Computed values

NiAu4Sn10 [R-3m] | WC (remark: doubtful: it includes the strain energy of another functional's geometry) | ΔEf -0.09 eV per atom
Al4Ba [No. 139], Cd_Al center (5-fold site), 1-in-20 doping, with -1.5% equibiaxial strain parallel to (001) | r2SCAN+D4 | electronic DOS in a window of about ±0.4 eV centered on the Fermi energy 0.243 states/eV per atom